DFT results

When Sn₂InMg₆ (space group #71) is calculated with r²SCAN, the bare Drude plasma energy is 7.80 eV, the lowest bare plasma energy over all polarisations is 6.58 eV, the energy of the lowest plasmon mode is 12.02 eV, the quasi-static Q_LSPR (−ε1/ε2) at 633 nm is 0.59, the solar absorptance αs (opaque) is 19 % and the T_lum (film thickness 10 nm) is 12 %.